Simulation summary

Q: What does SCAN+rVV10 give for neutral oxygen in an interstitial position in chromium arsenide (CrAs2) (Pnn2, no. 34) (36-atom simulation cell) (remark: doubtful)?
A: The net magnetic moment of the simulation cell (spin only) is 0.133 μ_B and the max. atomic spin moment ms is 2.687 μ_B.

Task: estimate the LDA result for a neutral nitrogen vacancy (site 1 of 5) in indium gallium nitride (In4GaN5) (R3m, no. 160) (30-atom simulation cell) (remark: doubtful).
Answer: net magnetic moment of the simulation cell (spin only) 0.000 μ_B and max. atomic spin moment ms 0.000 μ_B

Q: What does r²SCAN+rVV10 give for gallium-site germanium (9-fold site) in intermetallic MnGa5 (I4/mcm, no. 140) (1 out of 20) (remark: doubtful)?
A: The net magnetic moment of the simulation cell (spin only) is 9.912 μ_B.

Task: estimate the AK13 result for lithium cobalt oxide (Li17CoO18) (Cm, no. 8) (near configuration).
Answer: net magnetic moment of the simulation cell (spin only) 2 μ_B and max. atomic spin moment ms 1.831 μ_B

Task: estimate the r²SCAN+rVV10 result for a neutral Fe vacancy in Fe3GaSn2 (P6/mmm) (36-atom cell).
Answer: net magnetic moment of the simulation cell (spin only) 2.073 μ_B and max. atomic spin moment ms 2.553 μ_B

Task: estimate the LDA result for Ge substituting for Ga in InGaSSe (C2/m) (1 in 6) (remark: doubtful: the moment doesn't fit the electron count, so bands are partly filled on this k-mesh).
Answer: net magnetic moment of the simulation cell (spin only) 0.737 μ_B and max. atomic spin moment ms 0.106 μ_B

Task: estimate the r2SCAN result for In substituting for Fe in Rb3FeO3 (C2/m) (1 in 4).
Answer: net magnetic moment of the simulation cell (spin only) 5 μ_B and max. atomic spin moment ms 3.719 μ_B

Q: What does r2SCAN give for a neutral H interstitial in Na3Ca3AlSb4 (P63mc) (44-atom cell) (remark: doubtful)?
A: The net magnetic moment of the simulation cell (spin only) is 0.499 μ_B and the max. atomic spin moment ms is 0.024 μ_B.

Q: What does PBEsol give for uranium-site protactinium in yttrium uranium oxide (YUO4) (I41/amd, no. 141) (1 out of 4)?
A: The net magnetic moment of the simulation cell (spin only) is 3 μ_B and the max. atomic spin moment ms is 0.936 μ_B.

Task: estimate the PBEsol result for Fe substituting for Zn in ZnMoO4 (P2/c) (1 in 4).
Answer: net magnetic moment of the simulation cell (spin only) 4 μ_B and max. atomic spin moment ms 3.404 μ_B

Q: What does r2SCAN give for Sb substituting for Te in Ga2Se2Te (I41md) (1 in 6)?
A: The net magnetic moment of the simulation cell (spin only) is 1 μ_B and the max. atomic spin moment ms is 0.378 μ_B.

Task: estimate the PBEsol result for magnesium-site sodium (next to 1 S and 3 Se) in CdMgSSe (Cm, no. 8) (1 out of 8) (remark: doubtful: the moment doesn't fit the electron count, so bands are partly filled on this k-mesh).
Answer: net magnetic moment of the simulation cell (spin only) 0.781 μ_B and max. atomic spin moment ms 0.189 μ_B

Task: estimate the DD-RSH-CAM result for a neutral arsenic vacancy (site 1 of 6) in Al3As3InP (Pm, no. 6) (32-atom simulation cell) (remark: doubtful).
Answer: net magnetic moment of the simulation cell (spin only) 0.000 μ_B and max. atomic spin moment ms 0.000 μ_B

Q: What does r2SCAN give for copper-site mercury (4-fold site) in copper indium oxide (Cu3InO6) (C2/m, no. 12) (1 out of 9) (remark: doubtful: two programs disagree under PBEsol)?
A: The net magnetic moment of the simulation cell (spin only) is 10.99 μ_B and the max. atomic spin moment ms is 0.944 μ_B.

Q: What does PBEsol give for a neutral potassium vacancy in rubidium potassium aluminum fluoride (RbKAlF5) (Pmmm, no. 47) (32-atom simulation cell)?
A: The net magnetic moment of the simulation cell (spin only) is 1 μ_B and the max. atomic spin moment ms is 0.062 μ_B.

Task: estimate the HSEsol result for selenium-site bismuth (next to 3 Cr and 1 Cu) in copper indium chromium selenide (CuInCr4Se8) (I-4m2, no. 119) (1 out of 16).
Answer: net magnetic moment of the simulation cell (spin only) 22.91 μ_B and max. atomic spin moment ms 3.122 μ_B

Task: estimate the r2SCAN result for tin-site tantalum in strontium tin fluoride (SrSnF6) (P312, no. 149) (1 out of 6).
Answer: net magnetic moment of the simulation cell (spin only) 1 μ_B and max. atomic spin moment ms 0.502 μ_B

Q: What does PBEsol give for magnesium-site cobalt in trirutile MgO6Ta2 (1 out of 4)?
A: The net magnetic moment of the simulation cell (spin only) is 3 μ_B and the max. atomic spin moment ms is 2.518 μ_B.

Task: estimate the r2SCAN result for silicon-site aluminum in Mg2O4Si (Fddd, no. 70) (1 out of 4).
Answer: net magnetic moment of the simulation cell (spin only) 1 μ_B and max. atomic spin moment ms 0.149 μ_B

Task: estimate the HSE06 result for a neutral arsenic vacancy (site 1 of 4) in As2Ga3P (P3m1, no. 156) (36-atom simulation cell) (remark: doubtful).
Answer: net magnetic moment of the simulation cell (spin only) 1 μ_B and max. atomic spin moment ms 0.126 μ_B

Q: What does MGGAC give for Ge substituting for Li (site 1 of 3) in Li7TaO6 (R3) (1 in 14)?
A: The net magnetic moment of the simulation cell (spin only) is 0.996 μ_B and the max. atomic spin moment ms is 0.680 μ_B.

Task: estimate the r2SCAN result for bismuth-site erbium in tetragonal zircon BiO4V (1 out of 6).
Answer: net magnetic moment of the simulation cell (spin only) 3 μ_B and max. atomic spin moment ms 2.898 μ_B

Task: estimate the PBEsol result for mercury-site gallium in magnesium mercury zinc telluride (MgHgZn2Te4) (I-4, no. 82) (1 out of 4) (remark: doubtful).
Answer: net magnetic moment of the simulation cell (spin only) 0.416 μ_B and max. atomic spin moment ms 0.089 μ_B

Q: What does HSE06 give for a neutral indium vacancy (site 1 of 2) in calcium indium tin oxide (CaIn2SnO6) (R3, no. 146) (30-atom simulation cell)?
A: The net magnetic moment of the simulation cell (spin only) is 3 μ_B.

Q: What does r2SCAN give for sodium-site lithium (site 1 of 2) in MnNa2O4Si (Pc, no. 7) (1 out of 8)?
A: The net magnetic moment of the simulation cell (spin only) is 20 μ_B and the max. atomic spin moment ms is 4.188 μ_B.

Task: estimate the TM result for a neutral carbon vacancy in C6CoCs2LiN6 (Fm-3m, no. 225) (32-atom simulation cell).
Answer: net magnetic moment of the simulation cell (spin only) 2.001 μ_B and max. atomic spin moment ms 1.147 μ_B

Task: estimate the LDA result for thallium-site lead in potassium thallium iodide (KTlI2) (R-3m, no. 166) (1 out of 7) (remark: doubtful: the moment doesn't fit the electron count, so bands are partly filled on this k-mesh).
Answer: net magnetic moment of the simulation cell (spin only) 0.500 μ_B and max. atomic spin moment ms 0.352 μ_B

Q: What does r2SCAN give for a neutral zinc vacancy (site 4 of 4) in HgS4SeZn4 (Cm, no. 8) (30-atom simulation cell) (remark: doubtful: the moment doesn't fit the electron count, so bands are partly filled on this k-mesh)?
A: The net magnetic moment of the simulation cell (spin only) is 1.556 μ_B and the max. atomic spin moment ms is 0.231 μ_B.

Task: estimate the BLYP result for antimony-site tin (site 4 of 4) in gallium aluminum antimonide (Ga5Al2Sb7) (I-4m2, no. 119) (Sn doping level: 7.14%) (remark: doubtful).
Answer: net magnetic moment of the simulation cell (spin only) 0.403 μ_B and max. atomic spin moment ms 0.098 μ_B

Task: estimate the LDA+U result for Mn substituting for Li in Li2O (Fm-3m) (1 in 32) (remark: doubtful).
Answer: net magnetic moment of the simulation cell (spin only) 4.033 μ_B

Task: estimate the HISS result for indium-site ruthenium in intermetallic Pd3In (Pm-3m, no. 221) (1 out of 8) (remark: doubtful).
Answer: net magnetic moment of the simulation cell (spin only) 3.281 μ_B

Q: What does PBEsol give for copper-site mercury in BC4CuN4 (P-43m, no. 215) (1 out of 4)?
A: The net magnetic moment of the simulation cell (spin only) is 0.999 μ_B and the max. atomic spin moment ms is 0.445 μ_B.